Simulation summary

Calculations on conversion of the ring species cyclo[CCCH2CH2CCHCH2CH]* to cyclo[CCCH2CH2CCCH2CH]* with release of H* onto Rh(211) with harmonic transition-state theory on optB88-vdW//rev-vdW-DF2 (remark: the same calculation in rev-vdW-DF2 missed its lab check on barriers) yield a log10 k_fwd (s⁻¹) at 200 °C of 10.0, a log10 k_fwd (s⁻¹) at 300 °C of 10.5, a log10 k_fwd (s⁻¹) at 400 °C of 10.9 and a 300 °C reverse rate constant per site at unit coverages, log10(k/s⁻¹) of 4.5. Calculations on a single W adatom on 1 ML pseudomorphic Pt/Ru(0001) with r2SCAN+rVV10 (remark: the added element's arrangement is assumed) yield a shortest adatom–Pt bond length at the saddle point of the hop with the lowest activation energy of 2.40 Å, a Δz from the clean surface's topmost atom, at the saddle point of the hop with the lowest activation energy of 1.86 Å, a Bader charge at the transition state for the most favourable hop of 0.88 e and an abs(ms) of the adatom from Hirshfeld partitioning, saddle point of the lowest-barrier hop of 1.94 μB. With DFT-r2SCAN, we obtain for an O atom (bonded to 3 In; 3.17 Å from the defect) at an O vacancy holding one H (charge +1; as H on metal; the missing O was bonded to 2 In and 1 Ga; nearest metals Ga at 1.8 Å, In at 2.2 Å, In at 3.0 Å, Ga at 3.7 Å and Ga at 3.7 Å) in non-crystalline InGaZnO4 (remark: such values missed their lab check; a learned potential made the glass; the sign means little, as η is near 1) a NQCC C_Q for ¹⁷O of 4.19 MHz and an electric-field-gradient (EFG) asymmetry η of 0.94. With HSE06 (relaxed in HSE06), we obtain for the F_O defect in a-In-Ga-O (In/Ga = 1/5) (O site, d(Ga–O) = 1.80, 1.85, 1.95 Å in the defect-free cell) (remark: a learned potential made the glass; not checked against measurements; one site in one model) an E_CBM - E(+1/-1) of -0.06 eV. Calculations on heavily antimony-doped 3C-SiC (F-43m, doping concentration 1.8×10²¹ cm⁻³, 3.7% C-site substitution) (neutral dopants on a regular lattice, r2SCAN cell of the dopant-free crystal, SOC off) with DFT-r2SCAN (remark: not checked against measurements) yield a Fermi level position with respect to the conduction band edge (EF − Ec) of 0.639 eV. With r2SCAN+rVV10, we obtain for wurtzite Al0.83Sc0.17N with In on 2.08% of the cation sites (stress-free, one quasi-random Al39Sc8InN48 cell) (remark: this method missed its lab check) an ion-clamped dielectric constant perpendicular to c of 4.64 and a high-frequency dielectric constant parallel to the c axis of 4.85. With PBEsol (partly with r2SCAN force constants) + T-matrix and Boltzmann transport, we obtain for an Y_{Ge} center in rutile GeO2 in P42/mnm, no. 136 (1E20 defects/cc, defect charge -1, free-carrier scattering off) (remark: the same calculation in r2SCAN missed its lab check on dopants that give free carriers; the defect's scattering is probably a little low; rough, as an atom is too loosely held to be harmonic) an average inverse relaxation time for phonon-defect scattering at 1.5 THz of 1.5 ns⁻¹, an average inverse relaxation time for phonon-defect scattering at 2 THz of 3.1 ns⁻¹, an average inverse relaxation time for phonon-defect scattering at 3 THz of 16 ns⁻¹, an average inverse relaxation time for phonon-defect scattering at 4 THz of 87 ns⁻¹, an average inverse relaxation time for phonon-defect scattering at 6 THz of 110 ns⁻¹ and an average inverse relaxation time for phonon-defect scattering at 8 THz of 130 ns⁻¹. With r2SCAN+rVV10, we obtain for the band of the antisymmetric Si-H stretch of SiH2 bonded to two Ge (one mode per cell) at the reacting site after the step SiH2(g) → SiH2* (at neighbouring atoms of two dimers in one row (bare Ge and bare Ge)) on clean Si(001)-2×1 (2.4 nm² cell) (remark: not checked against measurements; this method's intensities are noisy on Si and Ge, and weak ones by twofold or more; the product may have lower forms) an out-of-plane IR intensity per cell of 31 km/mol. With PBE0-D3(BJ)/SMD//B3LYP-D4, we obtain for the cleavage of the Si–Ge bond by aqueous HF2⁻ in the Si(GeH3)F2-GeH3 cluster model of SiGe (3 extra explicit H2O, [etchant] = 1 M, associative pathway) (remark: this method missed its lab check) a TS4 Gibbs energy ΔG referenced to the separate reactants at 25 °C (transfer of hydrogen) of 14.2 kJ/mol and a ΔG(separated reactants → product complex) at 25 °C of -96.4 kJ/mol. With DFT-r2SCAN, we obtain for the Σ7 (321) twin boundary in B20 CoSi (remark: not checked against measurements; r2SCAN probably overstates its magnetism) a work of separation from the relaxed surface energies of the pristine crystal of 3.21 J/m². Calculations on Ti(CH3CH(CH3)O)2(NH3) adsorbed on N/Ti-terminated TiN(100) with r2SCAN+rVV10//rev-vdW-DF2 (remark: the same calculation in rev-vdW-DF2 missed its lab check) yield a formation energy (reference states: Ti(s), CH4(g), H2O(g), NH3(g), H2(g)) of 0.00 eV. Calculations on the reaction CH3OH* → CH2OH* + H* on Ni/Si-terminated NiSi(010) (axes b < a < c) with rev-vdW-DF2 (remark: not checked against measurements) yield a reaction energy with each species adsorbed separately of -0.44 eV. With r2SCAN ΔSCF on r2SCAN+rVV10 geometries, we obtain for a Ta atom (bonded to 5 N, and to O of the surface) of intact adsorbed Ta(NMe2)5 on hydroxyl-covered monoclinic HfO2(-111) with OH densities of 2.3 nm⁻² (terminal) and 2.3 nm⁻² (bridging) (adsorbate coverage of 0.76 per nm²) (remark: its lab check passed, but had no case like this; its calibration, in a metal, may not carry over; at best metastable, as a reacted form is lower; less sure for a transition metal in a compound) a Ta 4f7/2 BE (vs. E_vac of the adsorbate-free surface, one-point calibration to experiment) of 29.17 eV. Calculations on a C atom (in C2F3O2, which has no bond to the surface; bonded to 3 F and C) of reacted CF3COOH (split into C2F3O2 (with no bond to the surface) and H (on N)) on β-Si3N4(0001) with 6.0 NH2 and 6.0 NH per nm² (coverage 0.67 per nm²) with r2SCAN ΔSCF on r2SCAN+rVV10 geometries (remark: not checked against measurements; other products may be lower) yield a BE(C 1s) − BE(C 1s, C bonded to 3 F and C in CF3COOH gas) of -3.14 eV, an initial-state contribution to the C 1s core-level shift relative to C bonded to 3 F and C in gas-phase CF3COOH of -1.92 eV and a relaxation contribution to the C 1s chemical shift, referenced to carbon bonded to 3 F and one C in the free CF3COOH molecule of -1.22 eV. With harmonic transition-state theory on rev-vdW-DF2, we obtain for the reaction Ir(C2H4)2(Cp)* + O* → Ir(cyclo[CCHCHCHCH])(C2H4)2* + OH* on Ir(111) (remark: this method missed its lab check on barriers; a lower path, on which other bonds change too, may exist) a log₁₀(k1/s⁻¹), forward step, per site with θ = 1 for each adsorbed reactant, T = 200 °C of 6.6, a log₁₀(k1/s⁻¹), forward step, per site with θ = 1 for each adsorbed reactant, T = 300 °C of 7.8, a log₁₀(k1/s⁻¹), forward step, per site with θ = 1 for each adsorbed reactant, T = 400 °C of 8.5 and a 300 °C reverse rate constant per site at unit coverages, log10(k/s⁻¹) of -13.2. With r2SCAN+rVV10, we obtain for a free-standing Hf0.5Zr0.5O2 slab (parent phase: polar orthorhombic Pca21, orientation: (011), cation layers: 8) (polar axis: c, ordering: alternate Hf and Zr planes, adsorbates: none, face labels: by as-cut polarization) (remark: not checked against measurements; the film left that phase as it relaxed, and what it became depends on the search) an ECN of cation layer 1 from the P+ surface of 5.6, an ECN of cation layer 2 from the P+ surface of 6.5, an ECN of cation layer 3 from the P+ surface of 6.3, an ECN of cation layer 4 from the P+ surface of 6.4, an ECN of cation layer 5 from the P+ surface of 6.4 and an ECN of cation layer 6 from the P+ surface of 6.3. With r2SCAN-D4//ωB97X-D3(BJ), we obtain for the gas-phase dissociative electron attachment e⁻ + Hdmap → (CH3)2NCH2C(CH3)OH⁻ + H (parent molecule: 1-dimethylamino-2-propanol) (remark: not checked against measurements) a thermodynamic energy threshold E_thr at 0 K of 3.83 eV. Calculations on the reaction Si2Cl6 → Si2Cl5* + Cl* on clean Cu(111) (slab cell with a surface area of 0.88 nm²) with rev-vdW-DF2//r2SCAN+rVV10 (remark: not checked against measurements) yield a reaction energy to the adsorbed products relative to the separated reactants (annealed surface) of -1.40 eV. With DFT-r2SCAN, we obtain for a Ge dangling bond (backed by two Ge and one O) with added OH near the interface of HfO2 on Ge(001) (depth 0.3 Å in the Ge, lower (001) face against HfO2, interface 2) (remark: one site in one model; the site was built around H, so may be tight; a lower structure may be missing; the passivant also bonds to other atoms; includes a wider rearrangement of the stack; not checked against measurements) a passivation reaction energy (negative if exothermic) exchanging atoms with O2 molecules and H2 molecules (Fermi level at mid-gap of Ge) of -3.32 eV and a H2O passivation energy E_pass with 1/2 H2 evolved (EF = Ev + Eg/2 of Ge, exothermic if negative) of -0.84 eV. With DFT-r2SCAN, we obtain for a vacant O site near the interface of (001)-oriented monoclinic HfO2 on amorphous SiO2 (at a depth of 3.5 Å in amorphous SiO2 from interface 2, 2-fold coordinated by Si) (remark: one site in one model; shallow levels aren't counted; includes a wider rearrangement of the stack) a lowest-formation-energy charge state at the VBM of monoclinic HfO2 of 2 e and a stable charge state at EF = E_CBM of monoclinic HfO2 of 0.00 e. With r2SCAN+rVV10, we obtain for an antiparallel bilayer of BN in Ab Ac stacking (sites lettered from the bottom, anions in capitals) (remark: not checked against measurements) an energy relative to Ab Ba stacking of 24.63 meV per unit cell and an interlayer spacing d (between the facing atomic planes) of 3.544 Å. Calculations on In on As's site near the interface of Al2O3 on In-terminated InAs(001) (5.1 Å into the InAs from interface 1, the upper cation-terminated (001) face of InAs against Al2O3, at a site bonded to 4 In) with DFT-r2SCAN (remark: one site in one model; the same calculation in HSE06 missed its lab check) yield a U_eff = E(q+1) + E(q−1) − 2E(q) at q = -1 of 0.30 eV. With ωB97M-V/SMD//B3LYP-D4, we obtain for Si–O bond cleavage in Si(OH)3-OHf(OH)3 (hafnium silicate cluster model) by OH⁻ in aqueous solution (3 extra explicit H2O, [etchant] = 1 M, associative pathway) (remark: this method missed its lab check; includes the metal's uptake of water; the metal may hold too few waters; forms with a further bridge, which can be much lower, were left out) a ΔGRC relative to isolated reactants (T = 25 °C) of -87.8 kJ/mol, a G(TS1) − G(separated reactants) for Si–O formation at 25 °C of -9.2 kJ/mol, a free-energy difference at 25 °C (first intermediate, an adduct, minus separated reactants) of -18.1 kJ/mol, a free energy of intermediate 2 (an adduct) with respect to the isolated reactants at 25 °C of -40.5 kJ/mol, a G(TS3, Si-O breaking) − ΣG(isolated reactants) at 25 °C of -28.7 kJ/mol and a ΔG(separated reactants → product complex) at 25 °C of -70.5 kJ/mol. Calculations on Ta_4/β-Mo2N(001) (bare surface) (lowest-energy flat-lying configuration) with DFT-PBEsol yield a shortest intracluster Ta–Ta distance of 2.69 Å, a d_min(N_surf) of 1.98 Å, a total Bader charge of the cluster of 1.20 e, a net spin magnetisation of the cluster by Hirshfeld partitioning of 0.0 μB and an adhesion energy of the cluster to the support, without cluster relaxation energy (positive = attractive) of 16.14 eV. With r2SCAN + dilute-defect thermodynamics, we obtain for a Ti_{i} center in Ti5Si3 in P63/mcm, no. 193 (with one silicon atom dislodged from its original site) (remark: not checked against measurements) an effective E_f of the defect in stoichiometric material at low T of 2.78 eV. With rev-vdW-DF2, we obtain for Al(N(CH3)2)(acac) adsorbed on Al/Co-terminated CoAl(110) (acac: acetylacetonate) an Al–N bond distance in the adsorbate of 1.93 Å and a C–N bond distance in the adsorbate of 1.48 Å. Calculations on an O atom (bonded to 1 In, 1 Ga and 1 Zn at 1.84 to 2.22 Å) in amorphous In-Ga-Zn oxide (In:Ga:Zn = 2:3:1) (defect-free, quenched sample 1) with DFT-r2SCAN (remark: such values missed their lab check; a learned potential made the glass) yield a NQCC C_Q for ¹⁷O of 5.03 MHz and an electric-field-gradient (EFG) asymmetry η of 0.52. Calculations on a neutral P atom on N's site in H-covered AlN(0001)-2×2 with N adatoms (1.00 nm² cell) with r2SCAN+rVV10 yield a change in the cell's outward dipole (with P in an adatom's place, from the slab with P in the sixth atomic layer) of -0.24 e Å, a change in the cell's outward dipole (with P in the second atomic layer, from the slab with P in the sixth atomic layer) of -0.08 e Å and a change in the cell's outward dipole (with P in the fourth atomic layer, from the slab with P in the sixth atomic layer) of 0.00 e Å. With DFT-r2SCAN, we obtain for Mg2Rh in I4/mmm, no. 139 (remark: not checked against measurements) a Mg s contribution to the projected density of states at the Fermi level of 23 %, a Mg p-state weight in the summed PDOS at EF of 27 %, a Mg d contribution to the projected density of states at the Fermi level of 1 %, a Rh s contribution to the projected density of states at the Fermi level of 8 %, a Rh p-state weight in the summed PDOS at EF of 12 % and a Rh d contribution to the projected density of states at the Fermi level of 30 %. Calculations on the aqueous oxidation of the Si-H bond of Si(NH2)3-H (a cluster model of hydrogen-rich nitride or polysilazane) by HO2⁻ (3 extra explicit H2O, [etchant] = 1 M, multistep oxidation pathway) with r2SCAN-D4/SMD//B3LYP-D4 (remark: this method missed its lab check; the change with temperature is unreliable) yield a log10 of the per-bond transition state theory rate in s⁻¹ at 80 °C in 1 M etchant of 6.4. With r2SCAN+rVV10, we obtain for antipolar orthorhombic (Pbca) ZrO2 with Gd on 3.12% of the cation sites and F on 1.56% of the anion sites (stress-free, one quasi-random Zr31GdO63F cell) an ECN(Gd) of 7.0, a mean bond length around Gd of 2.281 Å, an ECN(Zr) of 6.8, a mean bond length around Zr of 2.150 Å, an ECN(O) of 3.4 and a mean bond length around O of 2.150 Å. Calculations on an Al_{In} center in bixbyite In2O3 (charge 0, on the In site with 6 O at 2.18 Å, atom: In with 6 O at 2.17 to 2.20 Å, 5.1 Å from the defect) with r2SCAN ΔSCF (remark: such values missed their lab check, which had only other elements) yield an In 3d BE shift referenced to the same crystallographic site in the pristine host of 0.04 eV, an In 3d core-level binding energy shift relative to the average over In sites in the perfect crystal of 0.00 eV, an initial-state In 3d binding-energy shift with respect to the corresponding site in the pristine crystal of 0.04 eV and a final-state term of the In 3d CLS (referenced to the equivalent site in the defect-free bulk) of 0.00 eV.